Computed values

- hydroxylated ZrO₂(1̄11) in the monoclinic phase, with 4.5 bridging OH/nm², reaction O-[C3H9Si]* + HfCl4 → O-HfCl3* + [C3H9Si]Cl at a full inhibitor layer of (dimethylamino)trimethylsilane (bound by SiMe3(NMe2) + H* → SiC3H9* + C2H7N; 3.0 per nm²), less one molecule per cell,, supercell area of 1.33 nm²: rev-vdW-DF2//r²SCAN+rVV10 (remark: not checked against measurements) apparent activation energy relative to the separated reactants -0.56 eV, activation energy from the adsorbed state 1.17 eV, energy of the adsorbed products relative to the separated reactants -2.06 eV, ΔE_rxn (separated reactants → separated products) -1.35 eV
- gaseous B(vinyl)2, name: divinylboron: ωB97X-D3(BJ) ZPE 2.316 eV
- cation-codoped polar orthorhombic HfO₂ containing In (12.5% of cation sites) and Nb (12.5% of cation sites), 0 GPa, Hf₂₄In₄Nb₄O₆₄ quasirandom supercell, single configuration, single domain, 1-axis on the long axis, 3-axis on the polarization vector as defined from cubic fluorite: DFT-PBEsol (remark: not checked against measurements) elastic tensor component C11 324 GPa, elastic tensor component C22 372 GPa, elastic tensor component C33 363 GPa, elastic tensor component C23 125 GPa, elastic tensor component C13 95 GPa, elastic tensor component C12 129 GPa
- beta-Si₃N₄, B atom occupying a Si lattice site complexed with a Si-on-N antisite, ground-state structure at each charge state q: hybrid DFT (HSE06) (remark: the supercell may bias an open shell's anisotropy; not checked against measurements) change in charged-state formation energy at E_F = VBM, q = +1, hydrostatic ΔV/V = -1.5% 150 meV, change in charged-state formation energy at E_F = VBM, q = +1, hydrostatic ΔV/V = +1.5% -155 meV, strain-induced shift in formation energy under -2% in-plane biaxial strain on (001), q = +1, E_F = E_VBM 829 meV, strain-induced shift in formation energy under +2% in-plane biaxial strain on (001), q = +1, E_F = E_VBM -940 meV, strain-induced shift in formation energy for the lowest-energy defect orientation, uniaxial stress along [100], -1% strain, q = +1, E_F = E_VBM 96 meV, strain-induced shift in formation energy for the lowest-energy defect orientation, uniaxial stress along [100], +1% strain, q = +1, E_F = E_VBM -146 meV
- polar orthorhombic (Pca21) Hf0.5Zr0.5O2 with Ca on 6.25% of the cation sites and compensating vacancies on 3.12% of the O sites, stress-free, one quasi-random Hf15Zr15Ca2O62 cell, single domain, axis 1 the long one and 3 along the polarization as counted from fluorite: DFT-PBEsol (remark: not checked against measurements) elastic tensor component C11 344 GPa, elastic tensor component C22 357 GPa, elastic tensor component C33 361 GPa, elastic tensor component C23 125 GPa, elastic tensor component C13 116 GPa, elastic tensor component C12 142 GPa
- amorphous phase of Al₂SiO₅, reaction Si-O + NH3 → Si-NH2 + H-O of one molecule with one Si-O bond, at a representative 1.57 Å Si–O bond, attacked Si coordinated by 4 O, leaving O by 1 Si and 1 Al, Si–O–Al angle 162°: rev-vdW-DF2 on r²SCAN+rVV10 geometries (remark: barely checked against measurements; a learned potential made the glass; other bonds change too; probably about 0.2 eV too low, to judge by coupled cluster on molecules; the search is unsure in glasses with a metal; the attacked bond doesn't fully break) TS energy (relative to the isolated molecule and bare glass) 2.01 eV
- 4H-SiC (space group P63mc), Re on Si's site, on the quasi-cubic site of Si, net spin 1 μB at charge +2 and 2 μB at charge +1: r²SCAN + one-dimensional multiphonon theory with HSE06 coupling (remark: one charge would lose its carrier to a band; such values missed their lab check badly, and real capture can be far faster) direct multiphonon hole capture cross-section at room temperature, charge state +1 2.1e-20 cm²
- the aqueous equilibrium [Fe(C4H4O6)(H2O)4]⁺ ⇌ [Fe(C4H3O6)(H2O)3] + H2O + H⁺, ligand, in any protonation state: L-tartrate: ωB97M-V/SMD//B3LYP-D4 with 12 explicit outer waters (remark: this method missed its lab check; the method's mean absolute error on like measurements is 1.6 log units) pK_a at 25 °C 3.0, standard Gibbs energy of reaction (Δ_rG°) at 25 °C 17.4 kJ/mol
- CH₂C(O)CHCHCHCHCH/Mo(110) adsorption system: RPBE//rev-vdW-DF2 (remark: the same calculation in rev-vdW-DF2 missed its lab check) ΔE_f (vs. CH₄(g), H₂O(g), H₂(g)) 7.01 eV
- InGaZnO4 (space group P2/m), Sn on In's site next to a vacancy of Ga, Ga and Zn ordered in rows, charge -1, spin 1/2, on the In site with 6 O at a mean 2.19 Å, about C1 symmetry, nucleus: O with 2 Zn at 1.97 to 1.98 Å and 1 Ga at 2.14 Å, with the most spin: DD-PBE0 on HSE06 geometries ¹⁷O Fermi contact term -50.0 MHz, anisotropic part b of the ¹⁷O hyperfine interaction (A∥ = a_iso + 2b) -129 MHz, ¹⁷O quadrupole coupling constant -14.4 MHz, Voronoi spin population of the atom 0.882 electrons
- RuCp2 adsorbed on Ru(0001) precovered with 3.8 NH per nm², A = 1.59 nm²: rev-vdW-DF2 largest Ru-C bond length inside the adsorbate 2.20 angstrom, r_max(C–C), adsorbate-internal bonds 1.44 angstrom
- otherwise H-passivated Si(001)-(2×1) surface, band of the symmetric Ge-H stretch of GeH3 bonded to Si (one mode per cell) at the reacting site after the step Ge2H6(g) → GeH3* + GeH3* (at neighbouring atoms of two dimers in one row (bare Si and bare Ge)), simulation cell of 2.4 nm²: rev-vdW-DF2 (remark: not checked against measurements; the product may have lower forms) out-of-plane IR intensity per cell 28 km/mol
- oxygen interstitial near the heterointerface of an amorphous Al₂O₃ film on amorphous InGa₃Zn₂O₈, 6.4 Å into the amorphous InGa3Zn2O8 from interface 2, bonded to 1 O at charge +2, bonded to 1 Ga + 2 In + 1 Zn at charge -2: HISS (remark: one site in one model; the defect moves or rebonds away from this site; the same calculation in HSE06 missed its lab check) thermodynamic transition level ε(+1/0) relative to the valence band maximum of amorphous InGa₃Zn₂O₈ 1.53 eV, thermodynamic transition level ε(0/-2) relative to the valence band maximum of amorphous InGa₃Zn₂O₈ 2.20 eV
- Si-terminated ZrSi₂(021) surface with an adsorbed layer of atomic iodine (lattice constants c < a < b), A = 0.92 nm²: harmonic free energies on RPBE//rev-vdW-DF2 (remark: not checked against measurements; rough, and ignores reactions) equilibrium surface density of the adlayer, 200 °C, 10 Pa I2 4.4 per nm², equilibrium surface density of the adlayer, 300 °C, 10 Pa I2 4.4 per nm², equilibrium surface density of the adlayer, 400 °C, 10 Pa I2 4.4 per nm²
- isolated system of one neutral germanium atom and one neutral tantalum atom, lowest-energy state found, with respect to the isolated atoms: scalar-relativistic r²SCAN (remark: not checked against measurements; lacks spin-orbit coupling, which matters here) interaction energy at a separation of 1.6 Å 9.881 eV, interaction energy at a separation of 1.8 Å 1.806 eV, interaction energy at a separation of 2 Å -1.469 eV, interaction energy at a separation of 2.2 Å -2.726 eV
- gaseous BFI2⁺, doublet, rearranged, cation of: fluorodiiodoborane: ωB97X-D3(BJ) ZPE 0.200 eV
- aqueous species Cu(C₂H₈N₂)₂(H₂O)²⁺, square pyramidal, doublet, ligand bound by 4 amine N; ligand, in any protonation state: ethylenediamine: ωB97M-V/SMD//B3LYP-D4 with 12 explicit outer waters intrinsic atomic orbital charge summed over the explicit outer waters 0.28 e
- amorphous-phase AlF₃, reaction AlH2* + F* → Al vacancy + AlH2F(g) at a top Al atom (originally bonded to 5 F), cell area 1.39 nm²: RPBE//r²SCAN+rVV10 (remark: not checked against measurements; a state may be metastable; one site of one small amorphous model) energy to desorb the etch product 2.18 eV
- organosilicate glass (SiCOH) with CH3/Si = 1 (Si₂₂C₂₂O₃₃H₆₆ model), one N2 molecule, diffusion bottleneck in a single cell, its center 1.54 Å from the closest atom of the guest-free glass, closest contact d(N–H) = 2.46 Å: r²SCAN+rVV10 (remark: the glass is a bond-switching model; the gas only turns or shifts at the saddle; the top is approximate, as no saddle converged) hopping distance for the barrier crossing 0.1 angstrom, maximum displacement of any glass atom between the initial and final states of the hop 0.3 angstrom, activation energy for that single hop out of the shallower well (coarser computational settings) 0.63 eV, E_m of that single hop from its lower-energy site (coarser settings) 0.63 eV
- C₂H₄ on Si-terminated hexagonal MoSi₂(101̄1): detailed balance with unit sticking on optB88-vdW//rev-vdW-DF2 (remark: the same calculation in rev-vdW-DF2 missed its lab check on binding energies) base-10 logarithm of the desorption rate constant in s⁻¹ at 200 °C 2.9, base-10 logarithm of the desorption rate constant in s⁻¹ at 300 °C 5.4, base-10 logarithm of the desorption rate constant in s⁻¹ at 400 °C 7.1
- wurtzite-type AlN doped with titanium on 2.08% of the cation sites and carbon on 2.08% of the anion sites, zero external stress, random alloy modelled by one Al₄₇TiCN₄₇ SQS, no domain walls: DFT (LDA) (remark: the same calculation in r2SCAN+rVV10 missed its lab check) piezo coefficient d33 6.3 pm/V, piezo coefficient d31 -2.6 pm/V, piezo coefficient d15 -3.0 pm/V, film piezoelectric modulus d33,f under substrate clamping, along c 4.67 pm/V
- amorphous phase of SiO₂, reaction Si-O + HBr → Si-Br + H-O of one molecule with one Si-O bond, for one representative 1.62 Å Si–O bond, attacked Si coordinated by 4 O, leaving O by 2 Si, Si–O–Si angle 128°: transition-state theory on r²SCAN+rVV10 (remark: not checked against measurements; a learned potential made the glass; rough, as the saddle's unstable mode wasn't resolved; no tunnelling or back reaction) log₁₀ A (pre-exponential factor A in s⁻¹, with zero-point correction, 25 °C) 11.9, log₁₀ k (k in s⁻¹, from the reactant complex, 400 °C) 5.1, log10(r/s⁻¹) for the per-bond rate r at 400 °C and an equilibrium gas pressure of 1 bar -7.7, log₁₀ A (pre-exponential factor A in s⁻¹, with zero-point correction, 400 °C) 12.2, log₁₀ k (k in s⁻¹, from the reactant complex, 900 °C) 8.2, log10(r/s⁻¹) for the per-bond rate r at 900 °C and an equilibrium gas pressure of 1 bar -2.3
- Al-doped InGaZnO₄ (R3m, 25% of Zn sites substituted, 3.1×10²¹ cm⁻³), Ga and Zn on separate crystal planes, periodically arranged neutral dopants, cell fixed to the undoped r2SCAN one, spin-orbit interaction omitted: HSE06 on r²SCAN geometries (remark: this method missed its lab check) calculated Δ(E_C − E_V) of the pristine host with the same density n of jellium-compensated electrons -0.244 eV, optical band gap widening (undoped host, same electron concentration, jellium background) 1.878 eV, optical mass m_opt with the donors replaced by host atoms and jellium at the same free-electron count 0.610 m_e, bare plasma frequency ω_p of the dopant-free host with equally many electrons in jellium 2.63 eV
- NbC (space group No. 225), Co atom occupying a C lattice site: PBEsol on r²SCAN geometries (remark: not checked against measurements; the ideal crystal is unstable in this method) solution energy of Co relative to bulk Co and diamond 2.41 eV
- CoSi₂ (space group No. 225), free-standing 1.23 nm thick (111) film, 12 atomic layers thick, terminated on each side by Si 0.77 Å above the next Co plane before relaxation, ordered top-side Cl adsorption at 8.2×10¹⁴ atoms/cm², [12̄1] transport at 300 K: RPBE on rescaled r²SCAN geometries (remark: not checked against measurements) ballistic-limit G/W 10.9 G₀/nm, area-specific ballistic conductance G_bal/A 0.676 ×10¹⁵ S/m², ratio of ballistic conductance per cross-sectional area to that of the bulk 0.848, relative conductivity σ/σ_bulk (constant-τ approximation, same τ for both) 0.662, ballistic conductance normalised by that of the bare film for the same transport direction 0.814
- interstitial C at the Si-terminated NiSi₂(111)/Si-terminated 3C-SiC(111) coincidence interface, one solute per 1.13 nm² of interface, lattice-matched at 9:13 surface cells with a 13.9° twist, mismatch strain of 2.9% and 2.9% taken up by SiC: DFT (r2SCAN) (remark: not checked against measurements; an idealized interface, with no sites tried inside the SiC; the conductor would break within itself first) E_seg,FS (interstitial site in bulk NiSi₂, solute on the NiSi₂ fracture surface, negative if favourable) -1.52 eV
- H₂/Cu₂O(111) adsorption system with a bare substrate, molecularly adsorbed at 0.81 per nm²: r²SCAN+rVV10 (remark: distant slab atoms move, so it may depend on the cell's size; the surface is metastable, as it has a lower form) adsorption energy E_ads (negative = exothermic) -0.43 eV
- gaseous AlH2(N(CH3)2), 10 Pa in 100 Pa N₂: unimolecular rate theory on ωB97M-V//PBE0-D3(BJ) (remark: this method missed its lab check on main-group rates) log10 of the total unimolecular decomposition rate constant in s⁻¹ at 100 °C, one-step channels -9.3, log10 of the total unimolecular decomposition rate constant in s⁻¹ at 200 °C, one-step channels -4.5, log10 of the total unimolecular decomposition rate constant in s⁻¹ at 300 °C, one-step channels -1.3, log10 of the total unimolecular decomposition rate constant in s⁻¹ at 400 °C, one-step channels 0.9, decomposition temperature at a total one-step unimolecular rate of 0.01 s⁻¹ 275 °C
- bare Cu(111), reaction CHO2* + H2O → HCOOH + OH* at a full inhibitor layer of HCOOH (bound by HCOOH → CHO2* + ½ H2; 6.7 per nm²), 1.48 nm² cell: r²SCAN+rVV10 (remark: this method missed its lab check on layers' densities and losses; includes a rearrangement of the surface) activation energy from the adsorbed state 0.50 eV
- CH₃CHCH₂(ads) → CH₃CCH₂(ads) + H(ads) on TiN(100) with mixed N/Ti termination: harmonic transition-state theory on RPBE//rev-vdW-DF2 lg(k_rev/s⁻¹) at 300 °C, site-normalised, unit coverages 7.4, log10 γ at 300 °C, γ = reaction probability per gas-surface collision -18.3
- a-InGaZnO (In:Ga:Zn = 3:1:2), Zn atom (bonded to 3 O; to 4 O without the defect; 3.76 Å from the defect) at interstitial H (charge -1; as a hydroxyl; nearest metals Ga at 2.3 Å, In at 2.7 Å, In at 2.7 Å, Zn at 3.1 Å and In at 3.2 Å): DFT (r2SCAN) (remark: such values missed their lab check; a learned potential made the glass; metals trap two of the electrons, and in HSE06 such forms are almost never as stable as charge +1; includes a lasting rearrangement of the glass) ⁶⁷Zn quadrupolar coupling constant C_Q 15.5 MHz, asymmetry parameter of the nuclear quadrupole interaction 0.50
- amorphous SiO₂ with one OH group per six Si atoms (Si₃₆O₇₅H₆ model), reaction Si-OH + HF → Si-F + H2O of one molecule with one Si-OH bond, attack at Si in 4-fold O coordination, leaving O attached to 1 H and 1 Si with a bond angle of 118°, at one 1.62 Å bond selected for a low-energy TS: PBE0-D3(BJ) on r²SCAN+rVV10 geometries (remark: the glass is a bond-switching model) calculated Γ-point band gap of the cell before the molecule is introduced 8.32 eV, calculated band gap E_g of the simulation cell (Γ point, pre-reactive complex) 8.27 eV, calculated band gap E_g of the simulation cell (Γ point, product) 8.34 eV